First-principles data

DFT-PBEsol predicts that Fe2PdMn (#156) (ε_biax = +2% in the (0001) plane, all other strains zero) (remark: not the ground state; doubtful) has a net magnetic moment μ of 0.5 Bohr magnetons per atom.

Stillinger-Weber (force field) gives a 2D form of MoSe2 (+1% equibiaxial in-plane strain) a strain energy of 2.613 meV atom⁻¹ and an average in-plane stress (tensile positive) of 1.295 N/m.

DFT-PBEsol predicts that Lu2InGaO6 (P-6m2) has a bulk modulus of 174 GPa.

PBE+D3(BJ) gives ZrSnSe4 (#164) a bulk modulus of 35 GPa.